Simulation summary

crystal	method	remark	result
adsorbed Rh monomer on clean θ-TaN(0001) (Ta-terminated)	transition-state theory on rev-vdW-DF2	the same calculation in r2SCAN+rVV10 missed its lab check on barriers	rate per path of hopping in the easiest direction (25 °C) 38000 s⁻¹; rate per path of hopping in the easiest direction (100 °C) 1.4e+06 s⁻¹; rate per path of hopping in the easiest direction (250 °C) 9.1e+07 s⁻¹; rate per path of hopping in the easiest direction (400 °C) 9e+08 s⁻¹
lone Mo ad-atom on Os(0001)	transition-state theory on PBEsol with r²SCAN+rVV10's prefactor	the same calculation in r2SCAN+rVV10 missed its lab check on barriers	rate per path of hopping in the easiest direction (25 °C) 110 s⁻¹; rate per path of hopping in the easiest direction (100 °C) 14000 s⁻¹; rate per path of hopping in the easiest direction (250 °C) 3.5e+06 s⁻¹; rate per path of hopping in the easiest direction (400 °C) 7.3e+07 s⁻¹
lone Ru ad-atom on Ag(110)	transition-state theory on PBEsol with r²SCAN+rVV10's prefactor	the same calculation in r2SCAN+rVV10 missed its lab check on barriers; the adatom is metastable, as it's lower once it enters or rearranges the surface	rate per path of hopping in the easiest direction (25 °C) 26000 s⁻¹; rate per path of hopping in the easiest direction (100 °C) 1e+06 s⁻¹; rate per path of hopping in the easiest direction (250 °C) 6.9e+07 s⁻¹; rate per path of hopping in the easiest direction (400 °C) 7.1e+08 s⁻¹
single adatom of Cu on Ru(0001) with one quarter of its top-layer sites taken by Au	transition-state theory on PBEsol with r²SCAN+rVV10's prefactor	not checked against measurements; the added element's arrangement is assumed	rate per path of hopping in the easiest direction (25 °C) 660000 s⁻¹; rate per path of hopping in the easiest direction (100 °C) 1.3e+07 s⁻¹; rate per path of hopping in the easiest direction (250 °C) 3.9e+08 s⁻¹; rate per path of hopping in the easiest direction (400 °C) 2.5e+09 s⁻¹
lone Cl ad-atom on Cu(111)	transition-state theory on PBEsol with r²SCAN+rVV10's prefactor	the same calculation in r2SCAN+rVV10 missed its lab check on barriers	rate per path of hopping in the easiest direction (25 °C) 6.6e+10 s⁻¹
a single Si adatom on bare TiN(100)	transition-state theory on r²SCAN+rVV10	this method missed its lab check on barriers	rate per path of hopping in the easiest direction (25 °C) 1.4e-05 s⁻¹; rate per path of hopping in the easiest direction (100 °C) 0.043 s⁻¹; rate per path of hopping in the easiest direction (250 °C) 420 s⁻¹; rate per path of hopping in the easiest direction (400 °C) 68000 s⁻¹
individual Ru adatom on W(110) at +3% (tensile) in-plane biaxial strain	transition-state theory on RPBE with r²SCAN+rVV10's prefactor	not checked against measurements	rate per path of hopping in the easiest direction (25 °C) 0.057 s⁻¹; rate per path of hopping in the easiest direction (100 °C) 28 s⁻¹; rate per path of hopping in the easiest direction (250 °C) 34000 s⁻¹; rate per path of hopping in the easiest direction (400 °C) 1.7e+06 s⁻¹
lone Au ad-atom on Ni(111)	transition-state theory on RPBE	the same calculation in r2SCAN+rVV10 missed its lab check on barriers; only a scale, as the barrier is under 3 kT	rate per path of hopping in the easiest direction (25 °C) 5e+10 s⁻¹; rate per path of hopping in the easiest direction (100 °C) 9.2e+10 s⁻¹; rate per path of hopping in the easiest direction (250 °C) 1.8e+11 s⁻¹; rate per path of hopping in the easiest direction (400 °C) 2.7e+11 s⁻¹
isolated Mo adatom on a pseudomorphic Ag monolayer on Pt(111)	transition-state theory on RPBE with PBEsol's prefactor	not checked against measurements; the added element's arrangement is assumed; only a scale, as the barrier is under 3 kT	rate per path of hopping in the easiest direction (25 °C) 4.9e+11 s⁻¹; rate per path of hopping in the easiest direction (100 °C) 6e+11 s⁻¹; rate per path of hopping in the easiest direction (250 °C) 7.5e+11 s⁻¹; rate per path of hopping in the easiest direction (400 °C) 8.6e+11 s⁻¹
single adatom of Cu on Mo(110) with one quarter of its top-layer sites taken by Co	transition-state theory on RPBE with PBEsol's prefactor	not checked against measurements; the added element's arrangement is assumed	rate per path of hopping in the easiest direction (25 °C) 2e+06 s⁻¹; rate per path of hopping in the easiest direction (100 °C) 3.4e+07 s⁻¹; rate per path of hopping in the easiest direction (250 °C) 8.8e+08 s⁻¹; rate per path of hopping in the easiest direction (400 °C) 5.3e+09 s⁻¹
single Rh adatom on Rh(111) at −1.5% biaxial strain	transition-state theory on r²SCAN+rVV10 with PBEsol's prefactor	not checked against measurements; the slab's magnetism may be an artefact	rate per path of hopping in the easiest direction (25 °C) 2.5e+10 s⁻¹; rate per path of hopping in the easiest direction (100 °C) 5.9e+10 s⁻¹
lone Hf ad-atom on Co(0001)	transition-state theory on RPBE	the same calculation in r2SCAN+rVV10 missed its lab check on barriers	rate per path of hopping in the easiest direction (25 °C) 7.7e+08 s⁻¹; rate per path of hopping in the easiest direction (100 °C) 3.6e+09 s⁻¹; rate per path of hopping in the easiest direction (250 °C) 2e+10 s⁻¹; rate per path of hopping in the easiest direction (400 °C) 5.3e+10 s⁻¹